Simulation summary

gas-phase dissociation Hf(NEtMe)4 → Hf(NEtMe)3 + NEtMe; ωB97M-V//ωB97X-D3(BJ) (remark: not checked against measurements); ΔE_diss(0 K) 4.17 eV
the gas-phase dissociation AlMe3(NH3) → AlMe2(NH3) + CH3; PBE0-D3(BJ)//ωB97X-D3(BJ) (remark: not checked against measurements); ΔE_diss(0 K) 3.51 eV
gas-phase dissociation SiF2(SMe) → SiF2 + SMe; r²SCAN-D4//ωB97X-D3(BJ) (remark: not checked against measurements); ΔE_diss(0 K) 1.91 eV
gas-phase dissociation SiCl3(OMe) → SiCl2(OMe) + Cl; PBE0-D3(BJ)//ωB97X-D3(BJ) (remark: not checked against measurements); ΔE_diss(0 K) 4.70 eV
F atom loss from gaseous SnOF to form SnO; B2GP-PLYP-D3(BJ)//ωB97X-D3(BJ) (remark: not checked against measurements); ΔE_diss(0 K) 2.75 eV
the gas-phase dissociation SiHFBr2 → SiHFBr + Br; PBE0-D3(BJ)//ωB97X-D3(BJ) (remark: not checked against measurements); ΔE_diss(0 K) 3.98 eV
the gas-phase dissociation Hf(NMe2)(OH)3 → Hf(OH)3 + NMe2; r²SCAN-D4//ωB97X-D3(BJ) (remark: not checked against measurements); ΔE_diss(0 K) 3.73 eV
gas-phase dissociation AlMe(AsH3) → AlMe + AsH3; CCSD(T)//ωB97X-D3(BJ) (remark: not checked against measurements); ΔE_diss(0 K) 0.05 eV
gas-phase dissociation YCl3(OMe2) → YCl3 + Me2O; PBE0-D3(BJ)//ωB97X-D3(BJ) (remark: not checked against measurements); ΔE_diss(0 K) 1.37 eV
unimolecular gas-phase decomposition of Ni(CO)(N₂) to Ni(N₂) + CO; B2GP-PLYP-D3(BJ)//ωB97X-D3(BJ) (remark: not checked against measurements); ΔE_diss(0 K) 2.63 eV
gas-phase dissociation BMe2(NHMe) → BMe2 + NHMe; ωB97M-V//ωB97X-D3(BJ) (remark: not checked against measurements); ΔE_diss(0 K) 5.62 eV
the gas-phase dissociation WCl3Br → WCl3 + Br; B2GP-PLYP-D3(BJ)//ωB97X-D3(BJ) (remark: not checked against measurements); ΔE_diss(0 K) 3.37 eV
the gas-phase dissociation BH(NMe2) → B(NMe2) + H; ωB97M-V//ωB97X-D3(BJ) (remark: not checked against measurements); ΔE_diss(0 K) 2.86 eV
unimolecular gas-phase decomposition of Se(SiH₃)₂ to Se(SiH₃) + SiH₃; PBE0-D3(BJ)//ωB97X-D3(BJ) (remark: not checked against measurements); ΔE_diss(0 K) 3.21 eV
the gas-phase dissociation WCl5(PMe3) → WCl5 + PMe3; B2GP-PLYP-D3(BJ)//ωB97X-D3(BJ) (remark: not checked against measurements); ΔE_diss(0 K) 1.74 eV
H atom loss from gaseous AlH₂(AsH₃) to form AlH(AsH₃); CCSD(T)//ωB97X-D3(BJ) (remark: not checked against measurements); ΔE_diss(0 K) 2.31 eV
the gas-phase dissociation CFCl2 → CFCl + Cl; B2GP-PLYP-D3(BJ)//ωB97X-D3(BJ) (remark: not checked against measurements); ΔE_diss(0 K) 2.56 eV
Cl atom loss from gaseous SiCl₂(SH) to form SiCl(SH); B2GP-PLYP-D3(BJ)//ωB97X-D3(BJ) (remark: not checked against measurements); ΔE_diss(0 K) 2.81 eV
dissociation of gaseous GaI into Ga and I atoms; r²SCAN-D4//ωB97X-D3(BJ) (remark: not checked against measurements); ΔE_diss(0 K) 3.51 eV
gas-phase dissociation Ti(vinyl)Cl3 → TiCl3 + C2H3; B2GP-PLYP-D3(BJ)//ωB97X-D3(BJ) (remark: not checked against measurements); ΔE_diss(0 K) 2.73 eV
F atom loss from gaseous AgF₂ to form AgF; B2GP-PLYP-D3(BJ)//ωB97X-D3(BJ) (remark: not checked against measurements); ΔE_diss(0 K) 1.86 eV
H atom loss from gaseous CoH(CO) to form Co(CO); B2GP-PLYP-D3(BJ)//ωB97X-D3(BJ) (remark: not checked against measurements); ΔE_diss(0 K) 3.20 eV
O atom loss from gaseous CrOCl to form CrCl; r²SCAN-D4//ωB97X-D3(BJ) (remark: not checked against measurements); ΔE_diss(0 K) 5.23 eV
I atom loss from gaseous CF₃I to form CF₃; B2GP-PLYP-D3(BJ)//ωB97X-D3(BJ) (remark: not checked against measurements); ΔE_diss(0 K) 2.17 eV
gas-phase dissociation HfCp2Me → HfCpMe + Cp; B2GP-PLYP-D3(BJ)//ωB97X-D3(BJ) (remark: not checked against measurements); ΔE_diss(0 K) 4.90 eV
the gas-phase dissociation BCl2(NEt2) → BCl(NEt2) + Cl; PBE0-D3(BJ)//ωB97X-D3(BJ) (remark: not checked against measurements); ΔE_diss(0 K) 5.09 eV
Cl atom loss from gaseous NbFCl₂ to form NbFCl; ωB97M-V//ωB97X-D3(BJ) (remark: not checked against measurements); ΔE_diss(0 K) 4.44 eV
gas-phase dissociation SnMe(OMe)3 → SnMe(OMe)2 + OCH3; PBE0-D3(BJ)//ωB97X-D3(BJ) (remark: not checked against measurements); ΔE_diss(0 K) 3.05 eV
gas-phase dissociation SnMe3(tBu) → SnMe2(tBu) + CH3; B2GP-PLYP-D3(BJ)//ωB97X-D3(BJ) (remark: not checked against measurements); ΔE_diss(0 K) 2.91 eV
dissociation of gaseous FeI into Fe and I atoms; PBE0-D3(BJ)//ωB97X-D3(BJ) (remark: not checked against measurements; includes a large, rough spin-orbit shift; a ground state's spin is unsure); ΔE_diss(0 K) 2.42 eV
unimolecular gas-phase decomposition of SiH₂(NSi₂H₆) to SiH₂ + NSi₂H₆; B2GP-PLYP-D3(BJ)//ωB97X-D3(BJ) (remark: not checked against measurements); ΔE_diss(0 K) 3.87 eV
gas-phase dissociation La(vinyl)Cl2 → LaCl2 + C2H3; B2GP-PLYP-D3(BJ)//ωB97X-D3(BJ) (remark: not checked against measurements); ΔE_diss(0 K) 3.40 eV